Simulation summary

formula	symmetry	functional	calculated band gap [eV]	observed
BaSr4CaO6	Pmmm, #47	hybrid DFT (HSE06)	4.02	-
LuScW2N6	Cm, #8	hybrid DFT (HSE06)	2.47	-
BaH2SI2	Pnma	DD-RSH-CAM with spin-orbit coupling	5.04	-
MgCl2	R-3m	DFT (PBE)	5.66	-
half-Heusler MgPtSb	F-43m	r²SCAN+rVV10	0.00	-
KAlSiTe4	I222, #23	DD-r²SCANH with spin-orbit coupling	2.02	-
Cs2LiAlSb2	Ibam	r²SCAN+rVV10	1.33	-
Be3PoBr4	P1	hybrid DFT (HSE06)	4.10	-
Cs2Li2TiO4	P-1, #2	hybrid DFT (HSE06)	5.50	-
KBa2H2I3	I4/mmm, #139	hybrid DFT (HSE06)	3.97	-
RhSe3	C2/m, #12	r²SCAN+D4	0.00	RhSe3 (phase not stated): optical gap 0.7 eV (300 K, direct)
NaYGeO4	Pnma, #62	hybrid DFT (HSE06)	5.54	-
SrCaNF	R3m, #160	DD-r²SCANH with spin-orbit coupling	3.70	-
Re3SnAs6	R-3m, #166	hybrid DFT (HSE06)	0.91	-
MgZnGa4N4	P-3m1	hybrid DFT (HSE06)	2.42	-
KAsS2	Cc	hybrid DFT (HSE06)	2.73	-